- HfZrO4 [Pc], La on Hf's site next to a vacancy of O, polar orthorhombic phase, Hf and Zr in alternate (001) planes, charge -2, spin 1/2, on the O site with 2 Hf and 1 Zr at a mean 2.11 Å, about C1 symmetry, nucleus: Zr with 6 O at 2.05 to 2.38 Å, 5.06 Å from the atom with the most spin: PBEsol on HSE06 geometries (remark: not checked against measurements) CQ(⁹¹Zr) -36.4 MHz
- ZrSiO4 [I41/amd], N on O's site next to P on Si's site, charge +1, spin 1/2, about Cs symmetry, nucleus: Zr with 7 O at 2.09 to 2.30 Å and 1 N at 2.26 Å, 2.26 Å from the atom with the most spin: DD-PBE0 on HSE06 geometries CQ(⁹¹Zr) -18.1 MHz, Voronoi spin population of the atom -0.006 electrons
- monoclinic ZrO₂, Ru dopant on a Zr site, charge -3, spin 1/2, about C1 symmetry, nucleus: Zr with 7 O at 2.12 to 2.30 Å and 1 Ru at 2.68 Å, 2.68 Å from the atom with the most spin: DD-PBE0 on HSE06 geometries (remark: not checked against measurements; this charge is never the stable one) CQ(⁹¹Zr) 20.4 MHz